delta-tripotassium hexafluoroaluminate (starting from the Immm structure) was studied in SOGGA, where its relative energy E_rel (reference: Fm-3m structure) equals -0.02 meV atom⁻¹.
Cu4RuAl5 (P4/mmm) was studied in SOGGA11, where its cell volume per atom equals 13.8 Å^3/atom.
BiSbTe (Pnma) was studied in AM05, where its computed band gap equals 0.00 eV.
VTaGe (I4/mmm) was studied in r2SCAN-L, where its computed band gap equals 0.00 eV.
Ir2SbAsS2 (P21) was studied in HLE17, where its computed band gap equals 1.09 eV.
Cs2NbBr4I2 (I4/mmm) was studied in DFT (PBEsol), where its formation energy per atom equals -1.40 eV atom⁻¹.
C2H8CdN2O4Te2 (P21/c) (pressurized to 8 GPa) was studied in DFT (r2SCAN), where its computed band gap equals 2.36 eV.
SnW3S3Se5 (P3m1) was studied in rev-vdW-DF2, where its formation energy per atom equals -0.48 eV atom⁻¹.